According to DFT (r2SCAN), La$_2$C$_3$N$_6$ (C2/m) has an atomic volume of 15.0 Å^3/atom.